Calculations on Ge2 K1 N3 (space group Cmc2$_{1}$) with hybrid DFT (HSE06) yield a calculated minimum direct band gap of 3.29 eV and a volumetric mass density of 4.82 g cm⁻³.
Calculations on ordered Sn$_{0.5}$Ge$_{0.5}$I$_{2}$ (space group P2/c) with HSE06+D3 yield a calculated minimum direct band gap of 2.27 eV, a calculated band gap with SOC of 2.10 eV, a volumetric mass density of 5.31 g cm⁻³ and an energy above the convex hull of competing phases of 8 meV per atom.
With DFT (r2SCAN), we obtain for BeSnF4 (space group P21/m) a calculated minimum direct band gap of 5.20 eV.
Calculations on Nb1 O3 Tl1 (space group P4mm) with DFT (r2SCAN) yield a calculated minimum direct band gap of 3.03 eV.
With hybrid DFT (HSE06), we obtain for Bi1 I2 Li1 O1 (space group P4/nmm) a calculated minimum direct band gap of 2.20 eV.
Calculations on Al1 Ca1 O6 Tc1 (space group F-43m) with hybrid DFT (HSE06) yield a calculated minimum direct band gap of 1.59 eV.
Calculations on Cl6 Hf1 Te6 (space group Pbcm) with r²SCAN+rVV10 yield a calculated minimum direct band gap of 1.39 eV.
With hybrid DFT (HSE06), we obtain for Ag2 S4 W1 (space group I-42m) a calculated minimum direct band gap of 2.49 eV.
With hybrid DFT (HSE06), we obtain for LuTiTaO6 (space group P3) a calculated minimum direct band gap of 5.14 eV, a volumetric mass density of 7.61 g cm⁻³ and an energy above the convex hull of competing phases of 26 meV per atom.
Calculations on PbThV2O8 (space group I-4m2) with hybrid DFT (HSE06) yield a calculated minimum direct band gap of 3.92 eV.
Calculations on Zn2(TeO3)Cl2 (space group P21/c) with hybrid DFT (HSE06) yield a calculated minimum direct band gap of 5.14 eV and a calculated band gap with SOC of 5.02 eV.
Calculations on Ag1 Lu1 S2 (space group I4$_{1}$md) with hybrid DFT (HSE06) yield a calculated minimum direct band gap of 3.29 eV.
Calculations on ordered ZrNI$_{0.5}$Cl$_{0.5}$ (space group R-3m) with r²SCAN+rVV10 yield a calculated minimum direct band gap of 2.13 eV.
Calculations on In1 Na2 O4 Y1 (space group R-3m) with hybrid DFT (HSE06) yield a calculated minimum direct band gap of 3.99 eV.
Calculations on Cs2 Se4 Te1 (space group Cmcm) with hybrid DFT (HSE06) yield a calculated minimum direct band gap of 1.73 eV.
Calculations on Ag4ICl5 (space group C2/m) with DFT (r2SCAN) yield a calculated minimum direct band gap of 0.79 eV.